Ba substituting for Hf neighboring Ta substituting for Hf in m-hafnium oxide (charge -2, spin 1/2, about C1 symmetry, nucleus: Hf with 7 O at 2.05 to 2.25 Å, 3.49 Å from the atom with the most spin) was studied in PBEsol on HSE06 geometries, where its net spin within the atom's Voronoi cell equals 0.009 electrons.
Mg substituting for Zr neighboring Nb substituting for Zr in m-zirconia (charge -2, spin 1/2, about C1 symmetry, nucleus: Zr with 7 O at 2.06 to 2.28 Å, 3.44 Å from the atom with the most spin) was studied in HSE, where its net spin within the atom's Voronoi cell equals 0.007 electrons, its atomic s spin population ρs (PAW sphere) equals 0.002 electrons and its d-orbital spin population in the atom's PAW sphere equals 0.005 electrons.
Sb substituting for Y in C-type yttrium oxide (charge -3, spin 1/2, on the Y site with 6 O at a mean 2.28 Å, about C2 symmetry, nucleus: O with 3 Y at 2.12 to 2.19 Å, 3.32 Å from the atom with the most spin, mean of 2 alike) was studied in r2SCAN on HSE06 geometries (remark: this charge is never the stable one), where its net spin within the atom's Voronoi cell equals 0.009 electrons.
Within HSE, B on C's site next to Si on C's site in 4H-SiC (P63mc) (4H polytype, charge 0, spin 1/2, on the quasi-cubic site of C and the quasi-cubic site of C, about C1 symmetry, nucleus: Si with 3 C at 1.88 to 1.89 Å and 1 B at 1.98 Å, 1.98 Å from the atom with the most spin) is found to have a net spin within the atom's Voronoi cell of 0.086 electrons, an atomic s spin population ρs (PAW sphere) of 0.009 electrons, a p contribution to the site's PAW-sphere spin magnetisation of 0.043 electrons and a d-orbital spin population in the atom's PAW sphere of 0.010 electrons.
Within r2SCAN on HSE06 geometries, Li substituting for Ga neighboring Ti substituting for Ga in β-gallium oxide (C2/m, monoclinic) (charge +1, spin 1, on the Ga site with 4 O at a mean 1.84 Å and the Ga site with 6 O at a mean 2.00 Å, about C1 symmetry, nucleus: Ti with 6 O at 1.75 to 2.21 Å, part of the defect, 4.55 Å from the atom with the most spin) is found to have a net spin within the atom's Voronoi cell of -0.001 electrons.
Within HSE, substitutional Sn neighboring Cr in an interstitial position in diamond cubic silicon (charge +1, spin 5/2, about C2v symmetry, nucleus: Si with 4 Si at 2.34 to 2.36 Å, 4.54 Å from the atom with the most spin, mean of 4 alike) is found to have a net spin within the atom's Voronoi cell of 0.008 electrons, an atomic s spin population ρs (PAW sphere) of 0.001 electrons, a p contribution to the site's PAW-sphere spin magnetisation of 0.001 electrons and a d-orbital spin population in the atom's PAW sphere of 0.001 electrons.
C on O's site next to N on O's site in HfZrO4 (Pc) (polar orthorhombic phase, Hf and Zr in alternate (001) planes, charge 0, spin 1/2, on the O site with 2 Hf and 2 Zr at a mean 2.19 Å and the O site with 2 Hf and 2 Zr at a mean 2.19 Å, about C1 symmetry, nucleus: Hf with 6 O at 2.02 to 2.26 Å and 1 N at 2.56 Å, 3.6 Å from the atom with the most spin) was studied in PBEsol on HSE06 geometries, where its net spin within the atom's Voronoi cell equals 0.025 electrons.
Ag substituting for Ti in rutile (titanium dioxide) (charge -2, spin 1/2, about C2h symmetry, nucleus: Ti with 6 O at 1.87 to 2.05 Å, 3.49 Å from the atom with the most spin, mean of 2 alike) was studied in DD-PBE0 on HSE06 geometries, where its net spin within the atom's Voronoi cell equals 0.014 electrons.
Rh substituting for Ga in wurtzite gallium nitride (charge -1, spin 3/2, about C3v symmetry, nucleus: Ga with 4 N at 1.93 to 1.95 Å, 6.38 Å from the atom with the most spin, mean of 6 alike) was studied in HSE, where its net spin within the atom's Voronoi cell equals 0.001 electrons.
Co substituting for Ga in cubic gallium arsenide (charge -1, spin 3/2, about Td symmetry, nucleus: Co with 4 As at 2.42 Å, part of the defect and with the most spin) was studied in r2SCAN on HSE06 geometries, where its net spin within the atom's Voronoi cell equals 2.376 electrons.
N on Ge's site next to Si on Ge's site in diamond-cubic Ge (Fd-3m) (at the measured lattice, charge 0, spin 1/2, about Cs symmetry, nucleus: Ge with 4 Ge at 2.45 Å, 6.17 Å from the atom with the most spin, mean of 2 alike) was studied in DD-PBE0 on HSE06 geometries, where its net spin within the atom's Voronoi cell equals 0.020 electrons.